Calculated properties

According to GGA-PBEsol, Pb1 S5 Sr4 [I4/mmm] has an effective mass of electrons of 0.21 mₑ.

At the r²SCAN level, Al1 Cu1 Se4 Si1 [I-4] (remark: doubtful) shows an effective mass of electrons of 1.08 mₑ.

At the SOGGA level, S5 Sn4 Sr2 Te1 [C2] (remark: doubtful) shows an effective mass of electrons of 0.45 mₑ.

According to GAM, Ga1 O4 V1 [I-4] has an effective mass of electrons of 1.88 mₑ.

At the HISS+SOC level, SrAg2GeS4 [I222] shows an effective mass of electrons of 0.24 mₑ.

At the TASK level, Cd1 S1 Se5 Zn5 [Cm] shows an effective mass of electrons of 0.18 mₑ.

At the vdW-DF-cx level, Au1 Br1 Cs2 [Fm-3m] shows an effective mass of electrons of 0.34 mₑ.

According to r2SCAN+D3(BJ), ZnSiN2 [R3m] has an effective mass of electrons of 0.26 mₑ.